With GGA-PBE, we obtain for Ag7Ca2 (Cmcm, No. 63) an average DOS within approximately ±0.4 eV of the Fermi level of 0.392 states/eV per atom. With vdW-DF2, we obtain for ZrHf3CN3 (I4mm, No. 107) an average DOS within approximately ±0.4 eV of the Fermi level of 0.255 states/eV per atom. Calculations on N substituting for C (NC) (next to 6 Zr) in NbZr3C4 (R-3m, No. 166) (1/16 substitution) with r2SCAN meta-GGA yield an average DOS within approximately ±0.4 eV of the Fermi level of 0.227 states/eV per atom. Calculations on P substituting for C (PC) in Nb3CN2 (P-6m2, No. 187) (1/4 substitution) with r2SCAN meta-GGA (remark: doubtful: the average over energy may be far from the value at the Fermi level itself, and can even change the other way) yield an average DOS within approximately ±0.4 eV of the Fermi level of 0.359 states/eV per atom.